Calculated properties

## beta-Ga2O3 (space group C2/m), Be on Ga's site next to C on O's site, charge +3, at a 6-fold site of Ga and a 4-fold site of O, C1 but nearly Cs symmetry, local vibrational mode: the highest of 3, an asymmetric O-C-O stretch
RPBE at r2SCAN's lattice results
remark: its lab check passed, but had no case like this
harmonic frequency: 1338 1/cm

## clean GaN(0001)-2×2 with Ga adatoms, band of the bend of OH bonded to Ga (one mode per cell) at the reacting site after the step H2O(g) → OH* + H* (at an adatom and the nearest rest atom (bare Ga and bare Ga)), 1.0 nm² surface cell
rev-vdW-DF2 results
remark: the product may have lower forms
harmonic vibrational frequency: 830 1/cm

## alpha-Al2O3 (space group R-3c), Zr on Al's site next to interstitial H, charge 0, C3 symmetry, local vibrational mode: the highest of 2, mainly a stretch of Zr-H
HSE06 at r2SCAN's lattice results
harmonic frequency: 2301 1/cm

## diamond-cubic Ge, hydrogen-boron pair (H_{i}–B_{Ge}), at the measured lattice, charge 0, C3v symmetry, local vibrational mode: the 3rd highest of 4
r2SCAN results
remark: less sure, as it changed much in a smaller cell
harmonic frequency: 509 1/cm
harmonic frequency with the defect's H replaced by D: 502 1/cm
harmonic LVM frequency for ¹⁰B instead of ¹¹B at the defect B site: 532 1/cm